DFT results

Crystal  Symmetry  Method  Result
NaSrNpBr₆ (sodium strontium neptunium bromide)  P3̄1c  r2SCAN+rVV10 shifted to the HSE06 gap  refractive index at long wavelengths 1.74; electronic permittivity 3.02; refractive index at 589 nm 1.76; birefringence at long wavelengths 0.028; birefringence at 589 nm 0.033; Abbe number 37
K₂LaHoS₄ (potassium lanthanum holmium sulfide)  P2/m  r2SCAN+rVV10 shifted to the HSE06 gap  refractive index at long wavelengths 2.15; electronic permittivity 4.63; refractive index at 589 nm 2.25; birefringence at long wavelengths 0.114; birefringence at 589 nm 0.143; Abbe number 15
Sr₂GeSe₄  Ama2  r2SCAN+rVV10 shifted to the HSE06 gap  refractive index at long wavelengths 2.37; electronic permittivity 5.62; refractive index at 589 nm 2.52; birefringence at long wavelengths 0.067; birefringence at 589 nm 0.079; onset of direct absorption at 1 per μm 3.37 eV
Cs2RbTiBr6  Pmmn  r2SCAN+U+rVV10 shifted to the HSE06 gap  refractive index at long wavelengths 1.74; electronic permittivity 3.03; refractive index at 589 nm 1.78; birefringence at long wavelengths 0.021; birefringence at 589 nm 0.026; onset of direct absorption at 1 per μm 2.86 eV
Sr₉H₁₄O₂  P3̄  r2SCAN shifted to the HSE06 gap  refractive index at long wavelengths 1.75; electronic permittivity 3.07; refractive index at 589 nm 1.81; birefringence at long wavelengths 0.006; birefringence at 589 nm 0.005; Abbe number 19
Ca₂GeSe₃  Immm  r2SCAN+rVV10 shifted to the HSE06 gap  refractive index at long wavelengths 2.98; electronic permittivity 8.89; refractive index at 589 nm 4.13; birefringence at long wavelengths 0.591; birefringence at 589 nm 2.762; onset of direct absorption at 1 per μm 1.99 eV
Sr₄FeMoO₈ (strontium iron molybdenum oxide)  C2/m  r2SCAN+U shifted to the HSE06 gap  refractive index at long wavelengths 2.15; electronic permittivity 4.63; refractive index at 589 nm 2.38; birefringence at long wavelengths 0.031; birefringence at 589 nm 0.349; onset of direct absorption at 1 per μm 2.25 eV
Mn₃CrP₆O₂₄  R3  r2SCAN+U shifted to the HSE06 gap  refractive index at long wavelengths 2.71; electronic permittivity 7.32; refractive index at 589 nm 1.41; birefringence at long wavelengths 0.106; birefringence at 589 nm 0.087; onset of direct absorption at 1 per μm 1.05 eV
BaLaAuSe3  P21/m  r2SCAN+rVV10 shifted to the HSE06 gap  refractive index at long wavelengths 2.63; electronic permittivity 6.91; refractive index at 589 nm 2.98; birefringence at long wavelengths 0.112; birefringence at 589 nm 0.156; onset of direct absorption at 1 per μm 1.54 eV
CaHfP₂O₈  Pnma  r2SCAN shifted to the HSE06 gap  refractive index at long wavelengths 1.69; electronic permittivity 2.87; refractive index at 589 nm 1.71; birefringence at long wavelengths 0.042; birefringence at 589 nm 0.043; Abbe number 65
K₂PtNp₃O₁₂ (potassium platinum neptunium oxide)  R3̄m  r2SCAN shifted to the HSE06 gap  refractive index at long wavelengths 2.19; electronic permittivity 4.80; refractive index at 589 nm 2.32; birefringence at long wavelengths 0.089; birefringence at 589 nm 0.102; onset of direct absorption at 1 per μm 2.97 eV
RaLuFe₄O₇ (radium lutetium iron oxide)  P1  r2SCAN+U shifted to the HSE06 gap  refractive index at long wavelengths 2.09; electronic permittivity 4.35; refractive index at 589 nm 2.28; birefringence at long wavelengths 0.052; birefringence at 589 nm 0.266; onset of direct absorption at 1 per μm 2.18 eV
Li4Y3SbSe8  R-3m  r2SCAN shifted to the HSE06 gap  refractive index at long wavelengths 2.71; electronic permittivity 7.37; refractive index at 589 nm 3.02; birefringence at long wavelengths 0.150; birefringence at 589 nm 0.243; onset of direct absorption at 1 per μm 2.83 eV
Y7Cu3Te12  P1  r2SCAN+rVV10 shifted to the HSE06 gap  refractive index at long wavelengths 3.02; electronic permittivity 9.14; refractive index at 589 nm 4.12; birefringence at long wavelengths 0.020; birefringence at 589 nm 0.414; onset of direct absorption at 1 per μm 1.93 eV
ErLu2N3  P-3m1  r2SCAN shifted to the HSE06 gap  refractive index at long wavelengths 3.00; electronic permittivity 9.00; refractive index at 589 nm 3.17; birefringence at long wavelengths 0.002; birefringence at 589 nm 0.000; onset of direct absorption at 1 per μm 1.54 eV
SnWO4  Pnna  r2SCAN shifted to the HSE06 gap  refractive index at long wavelengths 2.50; electronic permittivity 6.24; refractive index at 589 nm 2.76; birefringence at long wavelengths 0.221; birefringence at 589 nm 0.345; onset of direct absorption at 1 per μm 2.24 eV
Ba3GeS5  I4/mcm  r2SCAN+rVV10 shifted to the HSE06 gap  refractive index at long wavelengths 2.25; electronic permittivity 5.06; refractive index at 589 nm 2.35; birefringence at long wavelengths 0.019; birefringence at 589 nm 0.022; onset of direct absorption at 1 per μm 3.41 eV
Li2CaPbF8  I-4  r2SCAN shifted to the HSE06 gap  refractive index at long wavelengths 1.54; electronic permittivity 2.39; refractive index at 589 nm 1.56; birefringence at long wavelengths 0.024; birefringence at 589 nm 0.027; Abbe number 45
K2CdSnBr6  R3  r2SCAN+rVV10 shifted to the HSE06 gap  refractive index at long wavelengths 2.01; electronic permittivity 4.05; refractive index at 589 nm 2.14; birefringence at long wavelengths 0.023; birefringence at 589 nm 0.025; onset of direct absorption at 1 per μm 3.06 eV
SrBi3CuS6  Pmc21  r2SCAN shifted to the HSE06 gap  refractive index at long wavelengths 3.10; electronic permittivity 9.64; refractive index at 589 nm 3.63; birefringence at long wavelengths 0.279; birefringence at 589 nm 0.444; onset of direct absorption at 1 per μm 1.55 eV
MgHg₂Cd₂Se₅ (magnesium mercury cadmium selenide)  I4̄m2  r2SCAN+rVV10 shifted to the HSE06 gap  refractive index at long wavelengths 2.70; electronic permittivity 7.31; refractive index at 589 nm 2.73; birefringence at long wavelengths 0.048; birefringence at 589 nm 0.153; onset of direct absorption at 1 per μm 1.01 eV
K₂OsCdH₆ (potassium osmium cadmium hydride)  P3̄m1  r2SCAN shifted to the HSE06 gap  refractive index at long wavelengths 1.88; electronic permittivity 3.54; refractive index at 589 nm 1.94; birefringence at long wavelengths 0.297; birefringence at 589 nm 0.353; Abbe number 21
Zr2O(AsO4)2  C2/m  r2SCAN shifted to the HSE06 gap  refractive index at long wavelengths 1.80; electronic permittivity 3.25; refractive index at 589 nm 1.83; birefringence at long wavelengths 0.028; birefringence at 589 nm 0.029; Abbe number 45
C₂₂H₂₈Br₂N₄O₂PdS₂  P1̄  r2SCAN+rVV10 shifted to the HSE06 gap  refractive index at long wavelengths 1.85; electronic permittivity 3.43; refractive index at 589 nm 1.92; birefringence at long wavelengths 0.332; birefringence at 589 nm 0.388; Abbe number 16